Computed values

crystal & case & method & remark & result \\
\hline
(100) surface of β-ZrF$_4$ with one ZrF$_4$ unit added & ligand transfer F* + BCl3 → Cl* + BFCl2, which hands Cl to the added Zr atom (originally bonded to 6 F), 1.54 nm² cell & transition-state theory on r2SCAN+rVV10 & this method missed its lab check on barriers & log10 r (r in s⁻¹ per free site) from the gas phase at 1 Torr, 150 °C 4.1; log10 r (r in s⁻¹ per free site) from the gas phase at 1 Torr, 250 °C 3.5; log10 r (r in s⁻¹ per free site) from the gas phase at 1 Torr, 350 °C 3.1 \\
GaF$_3$(01$\bar{1}$2), fivefold site & ligand transfer F* + BCl3 → Cl* + BFCl2, which hands Cl to a top Ga atom (originally bonded to 5 F; already with 2 Cl in place of as many F), 2.01 nm² cell & transition-state theory on rev-vdW-DF2//r2SCAN+rVV10 & r2SCAN+rVV10 missed its lab check on barriers; a higher saddle may lie on the way; other bonds change too; the saddle covers only a later part of the step & log10 r (r in s⁻¹ per free site) from the gas phase at 1 Torr, 150 °C -8.7; log10 r (r in s⁻¹ per free site) from the gas phase at 1 Torr, 250 °C -6.9; log10 r (r in s⁻¹ per free site) from the gas phase at 1 Torr, 350 °C -5.6; common logarithm of the elementary-step rate constant in s⁻¹ at 150 °C, referenced to the adsorbed state -6.9; common logarithm of the elementary-step rate constant in s⁻¹ at 250 °C, referenced to the adsorbed state -3.0; common logarithm of the elementary-step rate constant in s⁻¹ at 350 °C, referenced to the adsorbed state -0.4 \\
F/NH-terminated β-Si$_3$N$_4$(0001) (6.0 F/nm², 6.0 NH/nm²) & etch step (*N)SiF3 + Cl(g) → *N• + SiClF3(g) (Cl• breaking the last Si-N back bond, from the Si side; once the site has reacted with 2 HF), 1.50 nm² cell & transition-state theory on r2SCAN+rVV10 & this method missed its lab check on barriers; semilocal DFT tends to lower or remove radicals' barriers; without the halogen atom's spin-orbit coupling & log10 r (r in s⁻¹ per free site) from the gas phase at 1 Torr, 250 °C 3.7; log10 r (r in s⁻¹ per free site) from the gas phase at 1 Torr, 600 °C 3.7 \\
low quartz SiO$_2$(0001) with 9.7 F per square nanometre & etch step (*O)SiF3 + Cl2(g) → *OCl + SiClF3(g) (Cl2 breaking the last Si-O back bond; once the site has reacted with 1 HF), 1.44 nm² cell & transition-state theory on ωB97M-V//r2SCAN+rVV10 & r2SCAN+rVV10 missed its lab check on barriers; a lower path may exist & log10 r (r in s⁻¹ per free site) from the gas phase at 1 Torr, 25 °C -51.1; log10 r (r in s⁻¹ per free site) from the gas phase at 1 Torr, 250 °C -28.3; log10 r (r in s⁻¹ per free site) from the gas phase at 1 Torr, 600 °C -16.0; common logarithm of the elementary-step rate constant in s⁻¹ at 25 °C, referenced to the adsorbed state -44.9; common logarithm of the elementary-step rate constant in s⁻¹ at 250 °C, referenced to the adsorbed state -20.8 \\
clean GaAs(111)B-2×2 & reaction H2S(g) → SH* + H* (dissociative adsorption) at two atoms of one trimer (bare As and bare As), 1.66 nm² cell & transition-state theory on r2SCAN+rVV10 & this method missed its lab check on barriers & log10 r (r in s⁻¹ per free site), from the gas phase at 1 Torr and 400 °C -8.3; log10 r (r in s⁻¹ per free site), from the gas phase at 1 Torr and 550 °C -6.2; log10 r (r in s⁻¹ per free site), from the gas phase at 1 Torr and 700 °C -4.7; log k (base 10, s⁻¹) referenced to the adsorbed state, T = 400 °C -1.3 \\
amorphous InGaZnO$_4$ with 6.9 OH/nm² & reaction O-SnBr3* + H2O → O-SnBr2(OH)* + HBr (co-reactant's ligand exchange; following O-H* + SnBr4 → O-SnBr3* + HBr; the grafted Sn is bonded to three O of the surface), 1.16 nm² cell & transition-state theory on rev-vdW-DF2//r2SCAN+rVV10 & r2SCAN+rVV10 missed its lab check on barriers; a lower path may exist; one patch of a glass that a learned potential made; other bonds change too; the barrier may be largely the molecule's release from another site; the products lie above the transition state; the saddle may be that of another motion & log10 r (r in s⁻¹ per free site), from the gas phase at 1 Torr and 200 °C -1.8; log10 r (r in s⁻¹ per free site), from the gas phase at 1 Torr and 300 °C -1.0; log10 r (r in s⁻¹ per free site), from the gas phase at 1 Torr and 400 °C -0.4; log k (base 10, s⁻¹) referenced to the adsorbed state, T = 100 °C -4.3; log k (base 10, s⁻¹) referenced to the adsorbed state, T = 200 °C -0.5; log k (base 10, s⁻¹) referenced to the adsorbed state, T = 300 °C 1.9 \\
Ge(100)-(2×1) with mixed SH/H termination, one SH and one H on every dimer, all SH on a common side of the row & etch step (*Ge)2(*GeH)Ge(SH) + HCl(g) → (*Ge)2GeCl(SH) + *GeH2 (HCl breaking the Ge-Ge dimer bond), at a site where one Ge atom starts bonded to S at 2.26, Ge at 2.45, Ge at 2.46, Ge at 2.50 Å, 1.28 nm² cell & transition-state theory on rev-vdW-DF2//r2SCAN+rVV10 & r2SCAN+rVV10 missed its lab check on barriers; a lower path may exist & log10 r (r in s⁻¹ per free site) from the gas phase at 1 Torr, 25 °C -12.8; log10 r (r in s⁻¹ per free site) from the gas phase at 1 Torr, 250 °C -6.1; log10 r (r in s⁻¹ per free site) from the gas phase at 1 Torr, 600 °C -2.3; common logarithm of the elementary-step rate constant in s⁻¹ at 25 °C, referenced to the adsorbed state -7.7; common logarithm of the elementary-step rate constant in s⁻¹ at 250 °C, referenced to the adsorbed state 1.1; common logarithm of the elementary-step rate constant in s⁻¹ at 600 °C, referenced to the adsorbed state 5.8 \\
α-AlF$_3$(01$\bar{1}$2) carrying one AlF$_3$ adspecies & ligand transfer F* + GeCl4 → Cl* + GeFCl3, which hands Cl to the added Al atom (originally bonded to 5 F), 1.92 nm² cell & transition-state theory on RPBE//r2SCAN+rVV10 & r2SCAN+rVV10 missed its lab check on barriers; a higher saddle may lie on the way; a lower path may exist; the barrier may be largely the molecule's release from another site & log10 r (r in s⁻¹ per free site) from the gas phase at 1 Torr, 150 °C -12.8; log10 r (r in s⁻¹ per free site) from the gas phase at 1 Torr, 250 °C -10.0; log10 r (r in s⁻¹ per free site) from the gas phase at 1 Torr, 350 °C -8.0 \\
clean AlSb(110) & reaction H2S(g) → SH* + H* (dissociative adsorption; SH goes to the Al atom and H to the Sb atom) at two bonded surface atoms (bare Al and bare Sb), 1.61 nm² cell & transition-state theory on r2SCAN+rVV10 & this method missed its lab check on barriers & log10 r (r in s⁻¹ per free site), from the gas phase at 1 Torr and 400 °C 3.4; log10 r (r in s⁻¹ per free site), from the gas phase at 1 Torr and 550 °C 3.3; log10 r (r in s⁻¹ per free site), from the gas phase at 1 Torr and 700 °C 3.2; log k (base 10, s⁻¹) referenced to the adsorbed state, T = 400 °C 7.2; log k (base 10, s⁻¹) referenced to the adsorbed state, T = 550 °C 8.3; log k (base 10, s⁻¹) referenced to the adsorbed state, T = 700 °C 9.1 \\
fluorinated ($\bar{1}$11)-oriented slab of monoclinic ZrO$_2$ with 18.0 × 10¹⁴ fluorine atoms per cm² & ligand transfer F* + AlCl(CH3)2 → Cl* + AlF(CH3)2, which hands Cl to a top Zr atom (originally bonded to 5 F and 3 O; already with 2 Cl in place of as many F), 1.33 nm² cell & transition-state theory on ωB97M-V//r2SCAN+rVV10 & r2SCAN+rVV10 missed its lab check on barriers; the products lie above the transition state; the starting surface has a lower form; the surface is metastable, as it has a lower form & log10 r (r in s⁻¹ per free site) from the gas phase at 1 Torr, 350 °C 4.2; common logarithm of the elementary-step rate constant in s⁻¹ at 150 °C, referenced to the adsorbed state 2.7; common logarithm of the elementary-step rate constant in s⁻¹ at 250 °C, referenced to the adsorbed state 4.5; common logarithm of the elementary-step rate constant in s⁻¹ at 350 °C, referenced to the adsorbed state 5.7 \\
bare ZnS(110) (zinc-blende phase) & etch step CF3I(g) → CF3 (on 1 S) + I (on 1 Zn) (CF3I breaking its C-I bond), 1.22 nm² cell & transition-state theory on RPBE//r2SCAN+rVV10 & not checked against measurements & log10 r (r in s⁻¹ per free site) from the gas phase at 1 Torr, 25 °C -32.9; log10 r (r in s⁻¹ per free site) from the gas phase at 1 Torr, 250 °C -18.1; log10 r (r in s⁻¹ per free site) from the gas phase at 1 Torr, 600 °C -10.1 \\
bare anatase TiO$_2$(101) & reaction Si2Cl6 → SiCl3* + SiCl3* (dissociative adsorption; SiCl3 = trichlorosilyl), 1.16 nm² cell & transition-state theory on RPBE//r2SCAN+rVV10 & r2SCAN+rVV10 missed its lab check on barriers & log10 of the barrier-crossing rate in s⁻¹ per vacant site from the gas phase at 100 °C and 1 Torr -33.2; log10 of the barrier-crossing rate in s⁻¹ per vacant site from the gas phase at 200 °C and 1 Torr -26.4; log10 of the barrier-crossing rate in s⁻¹ per vacant site from the gas phase at 300 °C and 1 Torr -21.8; log10 of the barrier-crossing rate in s⁻¹ per vacant site from the gas phase at 400 °C and 1 Torr -18.6 \\
LaCl3(10-10) & ligand transfer Cl* + H(Me2amd) → Me2amd* + HCl (Me2amd = N,N'-dimethylacetamidinate), which hands Me2amd to a top La atom (originally bonded to 8 Cl), 1.96 nm² cell & transition-state theory on RPBE//r2SCAN+rVV10 & r2SCAN+rVV10 missed its lab check on barriers; a lower path may exist & log10 r (r in s⁻¹ per free site) from the gas phase at 1 Torr, 250 °C -12.7; log10 r (r in s⁻¹ per free site) from the gas phase at 1 Torr, 350 °C -10.7; common logarithm of the elementary-step rate constant in s⁻¹ at 150 °C, referenced to the adsorbed state -4.7; common logarithm of the elementary-step rate constant in s⁻¹ at 250 °C, referenced to the adsorbed state -1.3; common logarithm of the elementary-step rate constant in s⁻¹ at 350 °C, referenced to the adsorbed state 1.0 \\
bare α-Al2O3(1-102) & etch step Cl2(g) → Cl (on 1 Al) + Cl (on 1 O) (Cl2 breaking its Cl-Cl bond), 1.22 nm² cell & transition-state theory on RPBE//r2SCAN+rVV10 & not checked against measurements; a lower path may exist & log₁₀ of the barrier-crossing rate (s⁻¹ per free site) from the gas phase at 250 °C and 1 Torr -3.7; log₁₀ of the barrier-crossing rate (s⁻¹ per free site) from the gas phase at 600 °C and 1 Torr -1.3; decadic logarithm of the barrier-crossing rate constant in s⁻¹ from the adsorbed state at 25 °C 0.0; decadic logarithm of the barrier-crossing rate constant in s⁻¹ from the adsorbed state at 250 °C 5.2 \\
Si(100)-(2×1), with one Cl on each dimer atom & etch step (*Si)2(*SiCl)SiCl + HCl(g) → (*Si)2SiCl2 + *SiHCl (HCl breaking the Si-Si dimer bond; doped with As; As in place of a subsurface Si, two bonds from the site), 1.18 nm² cell & transition-state theory on RPBE//r2SCAN+rVV10 & r2SCAN+rVV10 missed its lab check on barriers; a lower path may exist; a state is metallic, and so sensitive to the k-mesh; for very heavy doping, and the dopant's effect is uncertain by about 0.1 eV & log₁₀ of the barrier-crossing rate (s⁻¹ per free site) from the gas phase at 25 °C and 1 Torr -35.8; log₁₀ of the barrier-crossing rate (s⁻¹ per free site) from the gas phase at 250 °C and 1 Torr -19.2; log₁₀ of the barrier-crossing rate (s⁻¹ per free site) from the gas phase at 600 °C and 1 Torr -10.3 \\
4H-SiC(0001), with one H on each top Si atom & etch step (*C)3Si• + C2F6(g) → (*C)3SiF + CF3(CF2)(g) (the dangling bond taking F from C2F6), 0.98 nm² cell & transition-state theory on r2SCAN+rVV10 & this method missed its lab check on barriers; on the hexagonally stacked one of this polytype's two terraces; semilocal DFT tends to lower or remove radicals' barriers & log₁₀ of the barrier-crossing rate (s⁻¹ per free site) from the gas phase at 25 °C and 1 Torr -10.4; log₁₀ of the barrier-crossing rate (s⁻¹ per free site) from the gas phase at 250 °C and 1 Torr -5.0; log₁₀ of the barrier-crossing rate (s⁻¹ per free site) from the gas phase at 600 °C and 1 Torr -2.0; decadic logarithm of the barrier-crossing rate constant in s⁻¹ from the adsorbed state at 25 °C -2.3; decadic logarithm of the barrier-crossing rate constant in s⁻¹ from the adsorbed state at 250 °C 4.1 \\